- InGaZnO<sub>4</sub> with an amorphous structure, Zn atom (bonded to 4 O; 2.11 Å from the defect) at an O vacancy (charge +2; the missing O was bonded to 1 In, 1 Ga and 2 Zn; nearest metals Ga at 2.0 Å, Zn at 2.1 Å, Zn at 2.2 Å, In at 2.4 Å and Ga at 3.5 Å): r2SCAN (remark: not checked against measurements; a learned potential made the glass; without the cell's charged background, about 0.2 eV higher per unit of positive charge; with the core hole its sign may differ) Zn 1s BE shift (initial state only) vs. mean Zn BE of the defect-free film 0.09 eV, initial-state ΔBE(Zn 1s) vs. the same atom without the defect 0.43 eV